{"compound": "bare (100) face of TiN", "system": "surface Ti atom (bonded to 5 N, and to As of the adsorbate; 0.1 Å below the adsorbate-free surface's top heavy atom) beside intact adsorbed AsH3, adsorption density 0.86 nm⁻²", "method": "RPBE ΔSCF on r2SCAN+rVV10 geometries", "remark": "its lab check passed, but had no case like this", "core-level Ti 2p3/2 binding-energy shift (relative to the substrate's own line) [eV]": 0.01}